crystal; symmetry; case; method; lattice constant a [angstrom]; cell length b [angstrom]; unit-cell parameter c [angstrom]; mass density [g/cm³]; mean NN distance [angstrom]; minimum first-shell coordination distance d_min of Zn [angstrom]
AuCuZn2; Pmmn; biaxially strained by -0.8% in the (001) plane; DFT (r2SCAN); 4.371; 5.531; 4.647; 11.57; 2.657; 2.650